Calculated properties

| crystal | symmetry | theory | remark | average DOS within approximately ±0.2 eV of the Fermi level [states/eV per atom] |
|---|---|---|---|---|
| Lu2Pd3ZnSi4 | P-4m2 | r²SCAN | doubtful | 0.293 |